First-principles data

Compound  Space group  Method  Remark  Calculated VBM–CBM gap [eV]
Tb2Hf2O7  Ama2  HSE06  4f levels left out  5.5
HgMo2Te4  P-3m1  HSE06  -  1.3